compound & symmetry & system & theory & remark & result \\
\hline
Ge diffusion along the (10-12)[1-210] symmetric tilt grain boundary in hcp Ru & - & - & GGA-PBEsol & the same calculation in r2SCAN missed its lab check; may depend on the cell's width & activation energy in the easiest direction minus the bulk value -1.14 eV; difference between grain-boundary and bulk activation energies plus segregation energy (lowest-barrier direction) -1.98 eV \\
InGaZnO$_4$ in a low-density amorphous state at 5.53 g/cm³ & - & Zn atom (bonded to 4 O; to 5 O without the defect; 3.13 Å from the defect) at an O vacancy holding one H (charge -1; as H on metal; the missing O was bonded to 3 In and 1 Zn; nearest metals Zn at 2.1 Å, In at 2.3 Å, In at 2.5 Å, In at 2.5 Å and In at 2.8 Å) & HSE06 on r2SCAN geometries & such values missed their lab check; a learned potential made the glass; it may ionize in a larger cell; metals trap two of the electrons, and in HSE06 such forms are almost never as stable as charge +1 & ⁶⁷Zn quadrupolar coupling constant C_Q -17.0 MHz \\
one Mo adatom on the Au(111) surface biaxially compressed by 1.5% & - & - & r2SCAN+rVV10 & - & E$_{hcp}$ − E$_{fcc}$ 0.032 eV \\
a-InZnO (In:Zn = 1:1) & - & Zn atom (bonded to 4 O; 3.62 Å from the defect) at an O vacancy (charge 0; the missing O was bonded to 1 In and 2 Zn; nearest metals Zn at 1.7 Å, In at 1.8 Å, Zn at 2.3 Å, Zn at 3.4 Å and Zn at 3.5 Å) & HSE06 on r2SCAN geometries & such values missed their lab check; a learned potential made the glass; the structure isn't a minimum in HSE06 & ⁶⁷Zn quadrupolar coupling constant C_Q -28.4 MHz \\
zinc blende SiGe & - & vacancy–Ga complex (V$_\text{Ge}$–Ga$_\text{Si}$), atomically ordered alloy, net magnetization 0 μB/cell (q = +1), 1 μB/cell (q = 0) & HSE & the same atoms are lower as another defect; such values missed their lab check & ΔE$_{rel}$ at q = +1, initial geometry q = 0 0.12 eV; Huang–Rhys factor on the q = +1 potential energy surface, starting from the q = 0 structure 12; ħω_eff, charge state q = +1, along the +1/0 configuration coordinate 10 meV; ΔE$_{rel}$ at q = 0, initial geometry q = +1 0.13 eV; Huang–Rhys factor on the q = 0 potential energy surface, starting from the q = +1 structure 15; ħω_eff, charge state q = 0, along the +1/0 configuration coordinate 9 meV \\
one Ca atom on suspended single-layer 1H-WSe$_2$ with one O substituting for Se on the upper side & - & binding site reached from above the sheet & r2SCAN+rVV10 & this method missed its lab check & height above the mid-plane of the sheet 3.12 Å \\
an extra Ti atom in hydrogenated amorphous silicon nitride (SiN:H) with 20% H & - & charge 0, mean over cells' lowest sites & r2SCAN+rVV10 on r2SCAN geometries & not checked against measurements; the glass is a bond-switching model & E$_{sol}$ (ref. bulk Ti) -0.66 eV; insertion energy relative to an isolated Ti atom -5.53 eV \\
(10-14) MgCl$_2$ surface & - & reaction Mg* + 2 Cl* + Htfac(g) → Mg vacancy + MgCl(tfac)(g) + HCl(g) (tfac = trifluoroacetylacetonate) at a top Mg atom (originally bonded to 5 Cl), surface area of 1.56 nm² per cell & RPBE//r2SCAN+rVV10 & r2SCAN+rVV10 missed its lab check on which materials etch & energy change of the overall reaction per etched atom 1.49 eV \\
amorphous In-Ga-Zn oxide (In:Ga:Zn = 2:1:2) & - & Zn atom (neighbours O at 1.85, 1.94, 2.02 and 2.04 Å; nearest metal Zn at 2.84 Å; 2.36 Å from the defect) at an O vacancy (charge +2; the missing O was bonded to 1 In, 1 Ga and 2 Zn; nearest metals Ga at 2.1 Å, Zn at 2.4 Å, In at 2.6 Å, Zn at 2.8 Å and In at 3.1 Å) & r²SCAN & such values missed their lab check; a learned potential made the glass; includes a lasting rearrangement of the glass & ⁶⁷Zn quadrupolar coupling constant C_Q -29.2 MHz; electric-field-gradient (EFG) asymmetry η 0.71 \\
CH$_3$OH* → CH$_3$O* + H* on Ir(211) precovered with 9.1 CO/nm² & - & in-plane cell area 1.09 nm² & RPBE//rev-vdW-DF2 & - & E$_{TS}$ − E(separately adsorbed products) 0.29 eV; ΔE$_a$,app (covered − clean), with gas-phase reference states 1.14 eV \\
cyclo[CH(CH$_3$)CH$_2$CH$_2$CH$_2$CH$_2$]* → cyclo[C(CH$_3$)CH$_2$CH$_2$CH$_2$CH$_2$]* + H* on Hf/N-terminated HfN(100) & - & - & harmonic transition-state theory on optB88-vdW//rev-vdW-DF2 & the same calculation in rev-vdW-DF2 missed its lab check on barriers & log10 of the forward rate coefficient in s⁻¹ at 200 °C -3.4; log10 of the forward rate coefficient in s⁻¹ at 300 °C -0.7; log10 of the forward rate coefficient in s⁻¹ at 400 °C 1.2; base-10 logarithm of the per-site reverse rate constant in s⁻¹ at 300 °C and unit coverages -3.8; common logarithm of the reaction probability per molecule striking the surface from the gas at 300 °C -11.0 \\
GaAs(110) (clean surface) & - & C atom (bonded to 3 H and C; one of 2 alike) of intact adsorbed iPrOH, coverage = 0.74/nm2 & r2SCAN on r2SCAN+rVV10 geometries & - & C Bader charge (ground state) 0.03 e; net Bader charge of the core-ionized carbon atom, core-hole charge included -1.15 e; Bader electron gain ΔN of the adsorbate in response to core ionization (overestimates the transferred charge) 0.11; peak-to-peak variation of the initial-state carbon 1s shift among like atoms 0.09 eV \\
the gas-phase ion-pair formation e⁻ + CrCp(CO)(NO) → Cr(CO)(NO)⁺ + Cp⁻ + e⁻ & - & - & B2GP-PLYP-D3(BJ)//ωB97X-D3(BJ) & not checked against measurements & thermochemical threshold at 0 K 8.56 eV \\
a-GaZnO (Ga:Zn = 2:1) & - & O atom (neighbours Ga at 1.80 Å (which has 4 O), Zn at 1.92 Å (4 O), Zn at 1.93 Å (5 O)), defect-free, melt-quenched sample 2, broadened by 1 eV, energy scale aligned to the experimental peak of ZnO & r2SCAN with a full core hole & such values missed their lab check; a learned potential made the glass & O K-edge XANES onset energy at σ = 0.25 Mb 532.11 eV; centroid energy of the O K-edge absorption spectrum between 528 and 548 eV 538.57 eV; O K-edge XAS peak position (1st of 2 peaks) 538.1 eV; O K-edge NEXAFS peak energy (2nd peak out of 2) 546.6 eV \\
MgO & - & vacancy–F complex (V$_\text{Mg}$–F$_\text{O}$), charge 0, spin 1/2, about C4v symmetry, nucleus: Mg with 6 O at 2.01 to 2.23 Å, 2.23 Å from the atom with the most spin & DD-PBE0 on HSE06 geometries & HSE06, which gave the structure, may spread the hole too far; the isotropic part lacks core polarization & ²⁵Mg Fermi contact term a$_{iso}$ 5.01 MHz; b(²⁵Mg) = (A∥ − a)/2 -0.95 MHz \\
amorphous Ga$_2$O$_3$ with one added Mg atom & - & q = +2 e, averaged over the simulation cells & HSE06 on r2SCAN geometries & not checked against measurements; a learned potential made the glass; a lower path may be missing & E$_m$ (10 Å, from lowest-energy site) 2.83 eV \\
ZnO & - & Li–Ag complex (Li$_\text{Zn}$–Ag$_\text{Zn}$), charge -1, spin 1/2, about Cs symmetry, nucleus: O with 1 Li at 1.92 Å and 3 Zn at 1.93 Å, 4.6 Å from the atom with the most spin & PBEsol on HSE06 geometries & - & isotropic hyperfine interaction with the oxygen-17 nucleus -1.06 MHz; anisotropic ¹⁷O hyperfine coupling constant b (A∥ = a + 2b) -2.45 MHz; e²qQ/h for ¹⁷O 3.16 MHz; atomic spin population (Voronoi partitioning) 0.014 electrons \\
HfO$_2$ in the tetragonal P42/nmc phase with 3.12% anion-site N substitution and compensating vacancies on 1.56% of the O sites & - & epitaxially constrained to the polar phase's -2% biaxially strained (111) plane, in its own most stable orientation, Hf$_{32}$O$_{61}$N$_2$ cell & r²SCAN & the same calculation in r2SCAN+rVV10 missed its lab check; the tetragonal cell is distorted, and is tetragonal only on average & ΔE vs. polar Pca21 film 27.3 meV per formula unit \\
anatase-type TiO$_2$ doped with 1 Ti-site In and 1 O-site F per 16 formula units & - & lowest-energy arrangement from the search, unstressed, space group Pmm2 (No. 25), ideal-anatase axes a ≤ b, single-domain, T = 0 K, strain held fixed & LDA & the same calculation in r2SCAN+rVV10 missed its lab check; functionals disagree over twofold along one direction & average static permittivity ⟨ε$_s$⟩ 47.0; static ε$_r$ (E ∥ a) 45.6; static permittivity in the b direction 70.2; ε$_c$(0) 25.3 \\
hydroxylated anatase TiO$_2$(001) at a terminal OH coverage of 4.7 nm⁻² & - & Ti atom (in Br2HOTi; bonded to O and 2 Br, and to 2 O of the surface) of the adsorbed product of the step O-TiBr3* + H2O → O-TiBr2(OH)* + HBr (earlier: TiBr4 binds at O-H and loses Br as HBr), coverage = 0.78/nm2 & r2SCAN+rVV10 & the real surface's full reconstruction is left out; the product may have lower forms & d_Ti-O 2.03 Å; d_Ti-Br 2.36 Å; length of the shortest bond from titanium to surface oxygen 1.80 Å; d$_{max}$(Ti–O_surf) 1.97 Å; height above the topmost non-hydrogen atom of the adsorbate-free surface 0.8 Å \\
cleavage of SiH$_4$* into SiH$_3$* + H* on a CoSi$_2$(111) slab terminated by Si and pre-covered by 1.3 diisopropylacetamidinate per nm² & - & 1.49 nm² cell, iPr-amd: N,N'-diisopropylacetamidinate & r2SCAN+rVV10//rev-vdW-DF2 & not checked against measurements & reaction energy with each species adsorbed separately -1.20 eV \\
thermal ALD of NiSi2 on Si-terminated NiSi2(111) from Ni(tmeda)Cl2, then SiCl4, then H2 & - & doses: 10 Pa for 2 s then 100 Pa for 10 s then 100 Pa for 10 s, with 5 s purges, tmeda: tetramethylethylenediamine & a mean-field microkinetic model on rev-vdW-DF2 (worse than guessing on published processes) & this model missed its lab check; growth from the precursor alone may be false; the model has no sink for the precursor's carbon, so any that stays limits growth; some by-products' volatility is assumed; saturation is unsure, as dense layers rebuild the surface; no growth of NiSi2; that may be false, as this functional puts deposition too far uphill & net growth per cycle (GPC) of Ni at 200 °C 0.0052 atoms/nm² \\
quartz (SiO$_2$) & P3$_2$21 & S–S complex (S$_\text{O}$–S$_\text{O}$), +1 charge state, S = 1/2, symmetry close to C2 & r2SCAN on HSE06 geometries & - & combined contribution of all oxygen atoms to the net spin magnetisation 0.11 electrons; combined contribution of all sulfur atoms to the net spin magnetisation 0.87 electrons; combined contribution of all silicon atoms to the net spin magnetisation 0.02 electrons \\
β-Si$_3$N$_4$(0001) with 6.0 × 10¹⁴ F/cm² and 6.0 × 10¹⁴ NH/cm² & - & etch step (*N)SiF3 + HF(g) + HF(g) → *NH + HF(g) + SiF4(g) (HF breaking the last Si-N back bond, with a second HF as the proton's relay; once the site has reacted with 2 HF), simulation cell of 1.50 nm² & HSE06-D3(BJ)//r2SCAN+rVV10 with a CCSD(T) cluster correction & not checked against measurements & ΔE$_{ads}$ of the co-adsorbed reactant pair (negative if favorable) -0.72 eV; ΣE(isolated products) − ΣE(isolated reactants) -0.80 eV; relative energy of the adsorbed product state (separated reactants = 0) -1.36 eV; total desorption energy of the two gaseous products 0.56 eV \\